thortveitite-type Sc₂Ge₂O₇, holes / HSE06 with spin–orbit coupling (remark: The holes are so heavy that they may hop rather than move in bands, which the calculation assumes) / thermopower S with 1e+18 carriers/cm³ at 900 K: 887 uV/K / thermopower S with 1e+19 carriers/cm³ at 900 K: 689 uV/K / thermopower S with 1e+20 carriers/cm³ at 900 K: 491 uV/K / thermopower S with 1e+21 carriers/cm³ at 900 K: 293 uV/K
Hf2O(PO4)2 [Cmce], at 300 K / r2SCAN / κL along a in a single 100 nm grain: 4.7 W m-1 K-1 / b-axis lattice thermal conductivity of a single 100 nm grain: 3.4 W m-1 K-1 / grain-interior phonon thermal conductivity parallel to c at 100 nm grain size: 3.4 W m-1 K-1
YMnF₅ [C2/c, no. 15] / r2SCAN+U (remark: without LO-TO splitting) / highest optical phonon frequency at Γ: 530 cm^-1
Na2TbMoO4(PO4) [Ibca] / r2SCAN (remark: without LO-TO splitting) / highest optical phonon frequency at Γ: 1144 cm^-1